Computed values

r2SCAN run on BaSrMg7Pt (space group P4mm, No. 99) finished: volume = 28.3 Å³/atom